G0W0@r²SCAN, before the exciton predicts that GeNbCl8 (space group Cmmm) has a calculated G₀W₀ quasiparticle gap (excitonic effects neglected) of 2.87 eV. G0W0@r²SCAN, before the exciton gives C11H10BN2F3 (space group P1) a calculated G₀W₀ quasiparticle gap (excitonic effects neglected) of 3.96 eV.